{"compound": "Pt5Au3", "space_group": "R-3m", "method": "MACE-MPA-0 (machine-learned potential)", "formation enthalpy [eV per atom]": 0.05}
{"compound": "GaIn2P2As", "space_group": "I4mm", "method": "PBEsol", "formation enthalpy [eV per atom]": 0.00}
{"compound": "In2SnGeP4", "space_group": "Fmm2", "method": "PBEsol", "formation enthalpy [eV per atom]": -0.03}
{"compound": "rock-salt InN", "space_group": "Fm-3m", "method": "PET-OMAD-S (machine-learned potential)", "formation enthalpy [eV per atom]": 0.15, "expt.": "InN (P63mc): formation enthalpy -4.2 kcal/mol (298 K)"}